Task: estimate the SevenNet-l3i5 (machine-learned potential) result for Mn substituting for Mg (next to 3 In, 3 Ir, 4 Mg and 1 Ni) in Mg4IrNiIn2 (P-6m2) (1 in 16).
Answer: energy of substitution 0.3 eV